[r2SCAN+rVV10] free-standing (001) slab of polar orthorhombic (Pca21) HfO2 with 8 cation layers, polar along c, unpassivated, lateral cell optimized, areas and face polarities as cut (remark: not checked against measurements; the film left that phase as it relaxed, and what it became depends on the search): layer-resolved ECoN, cation layer 1 from the positive (P+) polar surface = 4.9, layer-resolved ECoN, cation layer 2 from the positive (P+) polar surface = 6.3, layer-resolved ECoN, cation layer 3 from the positive (P+) polar surface = 6.5, layer-resolved ECoN, cation layer 4 from the positive (P+) polar surface = 6.6, layer-resolved ECoN, cation layer 5 from the positive (P+) polar surface = 6.6, layer-resolved ECoN, cation layer 6 from the positive (P+) polar surface = 6.5
[r2SCAN+rVV10] freestanding ZrO2 membrane with (110) faces and 6 cation layers, derived from the tetragonal P42/nmc polymorph, 1 adsorbed HF per face per 26 Å² surface unit cell, indices based on a 3.6 × 3.6 × 5.2 Å unit cell (remark: not checked against measurements; it may have no barrier to the lower form; only metastable): eff. coordination no., cation layer 1 from the surface, avg. of both faces = 6.1, eff. coordination no., cation layer 2 from the surface, avg. of both faces = 6.9, eff. coordination no., cation layer 3 from the surface, avg. of both faces = 6.5
[r2SCAN+rVV10] free-standing (001) slab of polar orthorhombic (Pca21) Hf0.5Zr0.5O2 with 6 cation layers, polar axis c, Hf and Zr in alternate planes, with 1 × (O added as a peroxide) on each face per 26 Å² cell, faces named by its polarization as cut (remark: not checked against measurements; the film left that phase as it relaxed, and what it became depends on the search): layer-resolved ECoN, cation layer 1 from the positive (P+) polar surface = 6.0, layer-resolved ECoN, cation layer 2 from the positive (P+) polar surface = 6.4, layer-resolved ECoN, cation layer 3 from the positive (P+) polar surface = 6.6, layer-resolved ECoN, cation layer 4 from the positive (P+) polar surface = 6.6, layer-resolved ECoN, cation layer 5 from the positive (P+) polar surface = 6.4, layer-resolved ECoN, cation layer 6 from the positive (P+) polar surface = 6.0
[r2SCAN+rVV10] free-standing rutile (P42/mnm) TiO2(101) slab with 6 cation layers, (2×1) surface cell of 50 Å², 3 H2O adsorbed per side (remark: not checked against measurements; sensitive to the arrangement of H): cation layer 1 effective coordination number (layers numbered from the higher-vacuum-level side) = 5.1, cation layer 2 effective coordination number (layers numbered from the higher-vacuum-level side) = 5.8, cation layer 3 effective coordination number (layers numbered from the higher-vacuum-level side) = 5.9, cation layer 4 effective coordination number (layers numbered from the higher-vacuum-level side) = 5.9, cation layer 5 effective coordination number (layers numbered from the higher-vacuum-level side) = 5.8, cation layer 6 effective coordination number (layers numbered from the higher-vacuum-level side) = 5.1